First-principles data

Calculations on FrAgS [Cmcm] with r2SCAN yield a hole eff. mass (directional harmonic avg.) of 1.087 mₑ. Calculations on the (110) surface of orthorhombic SnLi2K2Te4 [Fmm2] (4.3 Å film) with HSE06 yield a theoretical Eg^dir of 2.403 eV. With PBEsol, we obtain for neutral antisite Hf on the Y sublattice in orthorhombic Hf2YN3 [Immm] (30-atom cell) an average DOS within approximately ±0.4 eV of the Fermi level of 0.269 states/eV per atom. With PET-MAD-S 1.6 (machine-learned potential), we obtain for a Ta-on-Y substitution in trigonal Y2BaS3 [P-3m1] (1 in 8) a substitution energy of 3.76 eV. With HSEsol, we obtain for hexagonal magnesium diboride a theoretical energy gap of 0.00 eV. Experiment gives it a band gap of 0 eV (a metal, no gap). With TASK, we obtain for trigonal PdLi2Br6 [P-31m] a hole eff. mass (directional harmonic avg.) of 2.223 mₑ. With r2SCAN, we obtain for the (001) surface of KAsF6 [C2/m] (12.6 Å film) a γ_surf of 0.07 J/m^2. Calculations on monoclinic ZnPdAgSi2 [C2] with PBEsol yield an average volume per atom of 16.5 A^3/atom. Calculations on orthorhombic CdPb2SeTe2 [Imm2] with HISS+SOC (remark: doubtful: the gap is so narrow that the bands may be crossed or inverted) yield a theoretical energy gap of 0.10 eV. Calculations on the (100) surface of tetragonal IrRu3Hf4 [I4/mmm] (4.6 Å film) with PET-OMAD-S (machine-learned potential) yield a γ_surf of 1.98 J/m^2. Calculations on the (110) surface of monoclinic GaTi3C [C2/m] (11.8 Å film) with r2SCAN yield an E_vac − EF of 3.02 eV. With HLE16, we obtain for a sheet of PbMnBr4 [P2/m] (2 layers) a net magnetization of 0.83 μB per atom.